Calculated properties

According to ωB97X-D3(BJ), the transition state of the gas-phase ligand exchange Ta(N(CH3)2)5 + SiH2Cl2 → TaH(N(CH3)2)4 + SiHCl2N(CH3)2 (singlet path, step 1 of 2) has a r(Si–N) for the bond made in the reaction of 2.96 Å and a Si-N MBO (bond formed on reaction) of 0.09.
According to B3LYP-D4/C-PCM, the fifth intermediate in the aqueous cleavage of the Si-N bond of SiF3-NHSi(OH)3 (a cluster model of silicon nitride) by water (helped by H3PO4) (3 further explicit waters, etchant at 1 mol/L, associative path; at this point: adduct) has an interatomic distance r(Si-N) for the bond to the departing group of 1.960 Å.
According to B3LYP-D4/C-PCM, the fourth transition state in the aqueous cleavage of the Si-N bond of Si(NH2)F2-NHSiH3 (a cluster model of silicon nitride) by HF with HCl (3 further explicit waters, etchant at 1 mol/L, its parts already together, associative path; at this point: Si-N breaks and H transfer) has an interatomic distance r(Si-N) for the bond to the departing group of 3.099 Å and an absolute value of the imaginary frequency of 72 cm-1.
At the B3LYP-D4/C-PCM level, the first transition state in the aqueous cleavage of the Si-N bond of Si(OSi(OH)3)(OH)2-NHSiH3 (a cluster model of nitride with silica on it) by H2PO4⁻ (3 further explicit waters, etchant at 1 mol/L, associative path; at this point: Si-O forms) shows an interatomic distance r(Si-N) for the bond to the departing group of 1.879 Å, an absolute value of the imaginary frequency of 66 cm-1, a forming Si–O bond distance of 2.536 Å and an angle between the forming bond and the leaving-group bond of 177 degrees.
According to B3LYP-D4/C-PCM, transition state 4 for NH3-aided hydrolytic Si-N bond scission in Si(NHSiH3)(NH2)2-NHSiH3, a cluster model of SiN_x, in water (3 further explicit waters, etchant at 1 mol/L, associative path; at this point: Si-N breaks) has an interatomic distance r(Si-N) for the bond to the departing group of 2.367 Å and an absolute value of the imaginary frequency of 119 cm-1.
According to B3LYP-D4/C-PCM, the third transition state in the aqueous cleavage of the Si-N bond of Si(NH2)F2-NHSiH3 (a cluster model of silicon nitride) by two HF (3 further explicit waters, etchant at 1 mol/L, its parts already together, associative path; at this point: 2 H transfers) has an interatomic distance r(Si-N) for the bond to the departing group of 1.826 Å and an absolute value of the imaginary frequency of 510 cm-1.